{"compound": "AlN (10-10) contacted by Sc2Pt", "method": "r²SCAN with HSE06 band edges", "remark": "this method failed its lab check", "electron barrier [eV]": 1.97, "hole barrier [eV]": 3.64}
{"compound": "CdSe0.5625S0.4375/CdS0.375Se0.0625Te0.5625 on GaSb(001)", "method": "HSE06 + spin-orbit coupling", "electron barrier from the first layer into the second [eV]": 0.271, "hole barrier from the first layer into the second [eV]": -0.652, "theoretical first layer's gap [eV]": 1.574, "theoretical second layer's gap [eV]": 1.193}
{"compound": "cubic GaN (110) covered by SrMg2N2 (0001)", "method": "r²SCAN+rVV10 with HSE06 band edges", "valence offset (film less substrate) [eV]": 0.70, "conduction offset (film less substrate) [eV]": 0.64}
{"compound": "YScO3 (100) on top of CaHCl (001)", "method": "r²SCAN+rVV10", "work of separation [J/m²]": 0.35, "shortest distance across [Å]": 2.57, "interface dipole [eV]": -0.22}
{"compound": "β-Ga1.75Al0.25O3/β-Al1.25In0.25Ga0.5O3 on β-Al1.25In0.25Ga0.5O3(−201)", "method": "a dielectric-dependent hybrid + spin-orbit coupling", "electron barrier from the first layer into the second [eV]": 0.594, "theoretical first layer's gap [eV]": 5.339, "theoretical second layer's gap [eV]": 6.013}
{"compound": "Ta5N6 (0001) deposited on La2Si2O7 (001)", "method": "r²SCAN+rVV10 with HSE06 band edges", "remark": "this method failed a lab check: a barrier's change between two metals on one substrate", "electron barrier [eV]": 2.95, "hole barrier [eV]": 4.00}
{"compound": "untwinned (type-A) NiSi2(111)/Si(111) heterointerface with B atoms occupying Si sites", "system": "areal density 0.49 × 10¹⁴ cm⁻²", "method": "r²SCAN", "remark": "an idealized interface; this method failed its lab check", "segregation energy (from the interior of Si) [eV]": -0.23, "segregation energy (from the interior of NiSi2) [eV]": -0.91}
{"compound": "Pt (111) on top of CsS (010)", "method": "r²SCAN+rVV10", "remark": "this method failed a lab check: work of separation", "work of separation [J/m²]": 1.36}
{"compound": "I-42d CuBSe2(110) on Pnma Rb2ZnCl4(001)", "method": "r²SCAN+rVV10", "work of separation [J/m²]": 0.24, "shortest distance across [Å]": 2.50, "interface dipole [eV]": 0.64}
{"compound": "ZrIr3 on CdSe(0001)", "method": "r²SCAN with HSE06 band edges", "remark": "this method failed its lab check", "electron barrier [eV]": -0.40, "hole barrier [eV]": 1.82}
{"compound": "Ba2SnO4 (001) on top of InGaSb2 (001) [zincblende (100)]", "method": "r²SCAN+rVV10", "work of separation [J/m²]": 0.64, "shortest distance across [Å]": 1.82, "interface dipole [eV]": -2.56}
{"compound": "diamond (100) contacted by CoSn2", "method": "r²SCAN with HSE06 band edges", "remark": "this method failed its lab check", "electron barrier [eV]": 4.48, "hole barrier [eV]": 0.82}
{"compound": "interface between Ag (001) and MnP-type IrSi (010)", "method": "r²SCAN+rVV10", "work of separation [J/m²]": 2.48, "work of adhesion (at most twice the metal's surface energy) [J/m²]": 2.48, "contact angle [degrees]": 23, "spacing [Å]": 2.02}
{"compound": "AlGaN2 (000-1) contacted by CaGe", "method": "r²SCAN with HSE06 band edges", "remark": "this method failed its lab check", "electron barrier [eV]": 1.62, "hole barrier [eV]": 2.57}
{"compound": "I-42d AgInTe2(001) on F-43m CdTe(100), fit 2", "method": "r²SCAN+rVV10 with HSE06 band edges", "remark": "not checked against measurements", "valence offset (film less substrate) [eV]": 0.35, "conduction offset (film less substrate) [eV]": -0.14}
{"compound": "ZnO (000-1) contacted by Zr5Pb3", "method": "r²SCAN", "interface energy [J/m²]": -3.42}
{"compound": "Ge (100) contacted by LuB2", "method": "r²SCAN", "interface energy [J/m²]": 1.25}
{"compound": "interface between Ag (111) and zircon-type HfSiO4 (100)", "method": "r²SCAN+rVV10", "spacing [Å]": 2.21}
{"compound": "ZnSe0.6875Te0.3125/In0.3125Al0.3125Ga0.375As0.3125P0.25Sb0.4375 on InP(110)", "method": "HSE06 + spin-orbit coupling", "hole barrier from the first layer into the second [eV]": -0.747, "theoretical first layer's gap [eV]": 1.696, "theoretical second layer's gap [eV]": 1.080}
{"compound": "largely disordered Sc3Tl on amorphous Al2O3 with 7 O/nm² between them", "method": "r²SCAN", "remark": "a learned potential made the glass; this method failed its lab check", "effective work function [eV]": 2.946}
{"compound": "double-layer CuC6N6H4O2", "method": "r²SCAN+rVV10", "work of separation [J/m²]": 0.269, "shear stiffness [GPa/nm]": 11.0, "gap between the layers' outermost nuclei [Å]": 1.432}
{"compound": "Fm-3m Rb2SnCl6(100) on Fm-3m RbCl(100)", "method": "r²SCAN+rVV10", "work of separation [J/m²]": 0.15, "shortest distance across [Å]": 3.32, "interface dipole [eV]": -0.09}
{"compound": "SiGe (100) contacted by PtTe2", "method": "r²SCAN with HSE06 band edges", "remark": "this method failed its lab check", "electron barrier [eV]": 0.63, "hole barrier [eV]": 0.40}
{"compound": "HoAs (100) on top of P (010)", "method": "r²SCAN+rVV10", "shortest distance across [Å]": 3.17, "interface dipole [eV]": -0.38}